{"compound": "gaseous N2F4", "system": "name: tetrafluorohydrazine", "method": "B2GP-PLYP-D3(BJ)//ωB97X-D3(BJ)", "remark": "not checked against measurements", "adiabatic electron affinity (the anion is in loosely held pieces) [eV]": 2.16, "anion vertical detachment energy (the anion is in loosely held pieces) [eV]": 5.26}
{"compound": "gaseous Co(CO)(NO)(NCMe)", "system": "name: (acetonitrile)(carbonyl)(nitrosyl)cobalt", "method": "B2GP-PLYP-D3(BJ)//ωB97X-D3(BJ)", "remark": "not checked against measurements; the ion is at best metastable", "adiabatic electron affinity [eV]": 0.29, "anion vertical detachment energy [eV]": 1.05}
{"compound": "gaseous EtCp", "system": "name: ethylcyclopentadienyl radical", "method": "PBE0-D3(BJ)//ωB97X-D3(BJ)", "remark": "this method's mean absolute error is over its lab check's limit", "adiabatic electron affinity [eV]": 1.61}
{"compound": "gaseous HfCpBr2", "system": "name: dibromo(cyclopentadienyl)hafnium", "method": "B2GP-PLYP-D3(BJ)//ωB97X-D3(BJ)", "remark": "not checked against measurements; a ground state's spin is unsure", "adiabatic electron affinity [eV]": 0.86, "anion vertical detachment energy [eV]": 1.02}
{"compound": "gaseous Rh(Me-amd)(cod)", "system": "name: (1,5-cyclooctadiene)(N,N'-dimethylacetamidinato)rhodium", "method": "PBE0-D3(BJ)//ωB97X-D3(BJ)", "remark": "not checked against measurements; the ion is at best metastable", "adiabatic electron affinity [eV]": -0.30, "anion vertical detachment energy [eV]": 0.56}
{"compound": "gaseous BH2", "system": "name: boron dihydride", "method": "B2GP-PLYP-D3(BJ)//ωB97X-D3(BJ)", "remark": "not checked against measurements; a ground state's spin is unsure", "adiabatic electron affinity [eV]": 0.14, "anion vertical detachment energy [eV]": 0.13}
{"compound": "gaseous BBr", "system": "name: boron monobromide", "method": "r2SCAN-D4//ωB97X-D3(BJ)", "remark": "not checked against measurements", "adiabatic electron affinity [eV]": 0.43, "anion vertical detachment energy [eV]": 0.69}
{"compound": "gaseous CoH", "system": "name: cobalt monohydride", "method": "ωB97M-V//ωB97X-D3(BJ)", "remark": "not checked against measurements; a ground state's spin is unsure", "adiabatic electron affinity [eV]": 0.50, "anion vertical detachment energy [eV]": 0.58}
{"compound": "gaseous AlHBr2", "system": "name: dibromohydridoaluminium", "method": "r2SCAN-D4//ωB97X-D3(BJ)", "remark": "not checked against measurements", "adiabatic electron affinity [eV]": 1.25, "anion vertical detachment energy [eV]": 2.27}
{"compound": "gaseous SiCl2BrI", "system": "name: bromodichloroiodosilane", "method": "r2SCAN-D4//ωB97X-D3(BJ)", "remark": "not checked against measurements", "adiabatic electron affinity [eV]": 1.50, "anion vertical detachment energy [eV]": 2.83}
{"compound": "gaseous TiCpH", "system": "name: (cyclopentadienyl)hydridotitanium", "method": "ωB97M-V//ωB97X-D3(BJ)", "remark": "not checked against measurements; a ground state's spin is unsure; more diffuse functions might bind the anion more", "adiabatic electron affinity [eV]": 0.18, "anion vertical detachment energy [eV]": 0.18}
{"compound": "gaseous CF3CHCHCF2", "method": "ωB97M-V//ωB97X-D3(BJ)", "remark": "not checked against measurements", "adiabatic electron affinity [eV]": 1.54}